Calculated properties

Crystal & Symmetry & Case & Theory & Remark & Result \\
\hline
2H-WS2 & P63/mmc & vacancy of S, 2H polytype, at the measured lattice, charge 0, atom: S with 3 W at 2.37 Å, 3.2 Å from the defect & r2SCAN meta-GGA & the vacancy's electrons may be shared out unevenly & Bader charge of S (ground state) -0.69 e; change in the Bader charge of S (from the perfect crystal) -0.01 e \\
InGaZnO4 (amorphous, quench rate = 270 K/ps) & - & In atom (neighbours O at 2.05, 2.08, 2.10 and 2.24 Å; nearest metal Ga at 2.94 Å; 2.4 Å from the defect) at an O vacancy (charge +1; the missing O was bonded to 2 In and 1 Ga; nearest metals In at 1.1 Å, In at 2.4 Å, Ga at 2.9 Å, Ga at 3.3 Å and Zn at 3.7 Å) & r2SCAN meta-GGA & a learned potential made the glass; the structure isn't a minimum in HSE06; this form is never the stable one in HSE06 & net s spin on the atom (in its PAW sphere) 0.038 electrons; net p spin on the atom (in its PAW sphere) 0.042 electrons; net d spin on the atom (in its PAW sphere) 0.010 electrons \\